With PBEsol on HSE06 geometries, we obtain for a strontium–tantalum defect pair (Sr_Hf–Ta_Hf) in ordered Hf0.5Zr0.5O2 [Pc, monoclinic] (polar orthorhombic phase, Hf and Zr in alternate (001) planes, charge 0, spin 1/2, about C1 symmetry, nucleus: O with 1 O at 2.08 Å, 2 Zr at 2.20 to 2.33 Å and 2 Hf at 2.21 to 2.24 Å, 2.08 Å from the atom with the most spin) (remark: this charge is never the stable one) a Fermi contact hyperfine coupling a_iso of ¹⁷O of -51.7 MHz, an electron–nuclear dipolar coupling constant T for ¹⁷O (A∥ = A_iso + 2T) of -54.8 MHz, a nuclear quadrupole coupling constant of ¹⁷O of -4.97 MHz and a net unpaired spin inside the atomic Voronoi polyhedron of 0.345 electrons.
Calculations on the reaction Mn* + 2 Cl* + SMe2(g) → Mn vacancy + MnCl2(SMe2)(g) at a top Mn atom (originally bonded to 5 Cl) on MnCl2(10-14) (1.58 nm² cell) with RPBE//r2SCAN+rVV10 (remark: not checked against measurements) yield a ΔE_rxn per atom removed (overall reaction) of 0.47 eV.
With ωB97X-D3(BJ), we obtain for the gas-phase ligand exchange Ru(acac)2(CO)2 + AlCl3 → Ru(acac)Cl(CO)2 + Al(acac)Cl2 (acac: acetylacetonate) a Ru-Cl distance (new bond, first product) of 2.31 Å, a Ru-Cl Mayer BO (bond formed, product 1) of 1.01, a net atomic charge of Ru in the first product by Hirshfeld partitioning of 0.46 e, a new Al–O bond length in the second product of 1.80 Å, a Mayer bond order between the newly bonded Al and O atoms in the second product of 1.56 and a Hirshfeld charge on Al in the second product of 0.47 e.
Calculations on outward diffusion of N at the stepped Rh(211) surface (the most weakly bound atom of an adsorbed layer of 9.9 N atoms/nm² (7 per cell), with the others left on the surface, from its most stable site 2.15 to 4.3 Å deep to that up to 2.15 Å deep) with RPBE + harmonic transition-state theory on rescaled rev-vdW-DF2 geometries and vibrations (remark: not checked against measurements; metastable, as a structure with another adatom moved lies lower; a whole plane shifted sideways, so it may depend on the slab's size) yield a lg(k/s⁻¹) at 200 °C of 4.9, a lg(k/s⁻¹) at 300 °C of 6.3 and a lg(k/s⁻¹) at 400 °C of 7.3.
Calculations on the aqueous cleavage of the Si-N bond of Si(NH2)3-NH2 (a cluster model of silicon nitride) by F⁻ (1 further explicit water, etchant at 1 mol/L, associative path) with r2SCAN-D4/SMD//B3LYP-D4 (remark: this method missed its lab check; the change with temperature is unreliable; with so few waters the barrier may be far off; ωB97M-V's Si-N barriers are far below those from measured etch rates) yield a per-bond log10 TST rate (rate in s⁻¹) for 1 M etchant at T = 80 °C of 3.8.
With PBEsol on HSE06 geometries, we obtain for a silver substitutional on gallium in β-gallium oxide (charge -1, spin 1/2, on the Ga site with 6 O at a mean 2.00 Å, about C1 symmetry, nucleus: O with 2 Ga at 1.81 to 1.90 Å and 1 Ag at 2.15 Å, 2.15 Å from the atom with the most spin) a Fermi contact hyperfine coupling a_iso of ¹⁷O of -37.5 MHz, an electron–nuclear dipolar coupling constant T for ¹⁷O (A∥ = A_iso + 2T) of -20.8 MHz, a nuclear quadrupole coupling constant of ¹⁷O of 4.74 MHz and a net unpaired spin inside the atomic Voronoi polyhedron of 0.130 electrons.
Calculations on gaseous CH2=CMeCOOMe (name: methyl methacrylate) with G0W0@ωB97X-D3(BJ)//ωB97X-D3(BJ) (remark: not checked against measurements) yield a binding energy of occupied level 15, counted from the highest, with levels of like energy grouped of 20.3 eV, a binding energy of occupied level 16, counted from the highest, with levels of like energy grouped of 22.5 eV, a binding energy of occupied level 17, counted from the highest, with levels of like energy grouped of 23.7 eV, a binding energy of occupied level 18, counted from the highest, with levels of like energy grouped of 25.7 eV, a binding energy of occupied level 19, counted from the highest, with levels of like energy grouped of 31.3 eV and a binding energy of occupied level 20, counted from the highest, with levels of like energy grouped of 33.8 eV.
With PBEsol on HSE06 geometries, we obtain for Be on C's site in 4H-SiC [P63mc] (4H polytype, charge +1, spin 3/2, on the quasi-cubic site of C, about C3v symmetry, nucleus: Be with 4 Si at 2.10 to 2.11 Å, part of the defect and with the most spin) (remark: this charge is never the stable one) a ⁹Be isotropic hyperfine interaction constant a of -5.43 MHz, an axial component b of the beryllium-9 hyperfine tensor (A∥ = A_iso + 2b) of -0.06 MHz, a ⁹Be nuclear quadrupolar coupling constant CQ of 0.02 MHz and a net unpaired spin inside the atomic Voronoi polyhedron of 0.879 electrons.